{"compound": "GaInSbAs", "space_group": "Pmm2", "method": "r2SCAN", "volume [Å³/atom]": 28.7}
{"compound": "C6H9InF3NO", "space_group": "P21/c", "method": "r2SCAN+D3(BJ)", "volume [Å³/atom]": 10.0}
{"compound": "Sn2Pb3Si3", "space_group": "Amm2", "system": "+0.75% biaxial strain in the (001) plane", "method": "PET-MAD-S 1.6 (machine-learned potential)", "volume [Å³/atom]": 31.5}
{"compound": "BaGaGeF", "space_group": "P4/nmm", "method": "PBEsol", "volume [Å³/atom]": 21.6}
{"compound": "Pd2AlPb", "space_group": "P21/c", "method": "HSE06", "volume [Å³/atom]": 18.2}
{"compound": "Sr2Zn3Ga4Si", "space_group": "P-4m2", "system": "(001)-plane biaxial strain: +0.8%", "method": "PBEsol", "volume [Å³/atom]": 19.8}
{"compound": "Sb4S3Se2Te", "space_group": "P3m1", "system": "uniaxial strain ∥ [1-100]: -0.75%", "method": "HSE06+D3", "volume [Å³/atom]": 26.8}
{"compound": "C2H3P", "space_group": "Cmc21", "system": "at 3 GPa", "method": "r2SCAN+D3(BJ)", "volume [Å³/atom]": 10.6}